Calculated properties

Q: What does r2SCAN+U give for KNiAsF6 (P3)?
A: The energy above the hull (EAH) is 139 meV per atom and the density ρ is 3.40 g/cm³.

Task: estimate the r2SCAN+U shifted to the HSE06 gap result for MnHfTiO6 (P42nm).
Answer: n∞ 2.40, ε∞ 5.74, 589 nm refractive index 2.53, long-wavelength birefringence 0.127, birefringence (λ = 589 nm) 0.131 and optical absorption edge at 1 μm⁻¹ (direct transitions only) 3.13 eV

Task: estimate the DFT (r2SCAN) result for V3SiC (Cmcm).
Answer: CIELAB lightness L* 78, a* 2, b* (CIELAB color) 5 and C*ab 6

Q: What does hybrid DFT (HSE06) give for Rb2HgPb (Cmcm)?
A: The calculated smallest valence-to-conduction band separation at the same k-point is 0.61 eV, the calculated band gap with SOC is 0.56 eV and the calculated smallest same-k valence-to-conduction gap with SOC is 0.72 eV.

Q: What does DFT (r2SCAN) give for RuSbP (P21/c)?
A: The calculated band gap with SOC is 0.00 eV.

Task: estimate the DFT (r2SCAN) result for NaHg2GaF8 (P2/m).
Answer: mean atoms-in-molecules (AIM) basin volume for Na 8.8 Å3, mean atoms-in-molecules (AIM) basin volume for Hg 18.5 Å3, mean atoms-in-molecules (AIM) basin volume for Ga 6.6 Å3 and mean atoms-in-molecules (AIM) basin volume for F 15.2 Å3

Q: What does DFT (r2SCAN) give for Sc2OsRh (Fm-3m)?
A: The density of states at the Fermi level is 0.48 per eV per atom.

Task: estimate the DFT (r2SCAN) result for Na2MgSi5O12 (P2/c).
Answer: modulus of rigidity (G) 81.3 GPa, modulus of elasticity 202 GPa, Poisson's coefficient ν 0.24, density ρ 3.29 g/cm³, inverse volume compressibility 128 GPa and elastic anisotropy (universal index) 0.27

Q: What does DFT (r2SCAN) give for LiPuO2(PO4) (P-1)?
A: The magnitude of ms(Pu) with SOC is 1.50 μ_B and the total ms (with SOC) is 1.86 μB per formula unit.

Q: What does DFT (r2SCAN) give for Zr4NiZn (I422)?
A: The zz component of the Zr electric-field-gradient tensor in its principal axis system is -8.40 ×10²¹ V/m², the ηQ(Zr) is 0.04, the magnitude of CQ(Zr) is 35.7 MHz, the maximum zirconium nuclear quadrupole resonance (NQR) frequency is 10.7 MHz, the zz component of the Ni electric-field-gradient tensor in its principal axis system is 0.33 ×10²¹ V/m² and the ηQ(Ni) is 0.00.

Task: estimate the DFT (r2SCAN) result for Chevrel-phase TlMo6Se8.
Answer: Im ε_inter at ħω = 0.5 eV 13, Im ε_inter at ħω = 0.75 eV 14, Im ε_inter at ħω = 1 eV 7.2, Im ε_inter at ħω = 1.25 eV 4.7, Im ε_inter at ħω = 1.5 eV 3.9 and Im ε_inter at ħω = 2 eV 5.8

Q: What does r2SCAN+U give for BaNiReO6 (C2)?
A: The energy above the hull (EAH) is 95 meV per atom, the density ρ is 6.10 g/cm³ and the spin-orbit-corrected formation energy per atom is -1.972 eV/atom.